{"formula": "4H-carborundum", "case": "rhodium replacing silicon, 4H polytype, charge -1, spin 1, on the hexagonal site of Si, about Cs symmetry, nucleus: Rh with 4 C at 2.01 to 2.08 Å, part of the defect and with the most spin", "xc": "DD-PBE0 on HSE06 geometries", "remark": "transition-metal guests' couplings missed their lab check; the ground state is unsure; the orbital term is left out, and may be large", "¹⁰³Rh isotropic hyperfine parameter a [MHz]": 17.4, "anisotropic ¹⁰³Rh hyperfine constant b (A∥ = a + 2b) [MHz]": 9.29}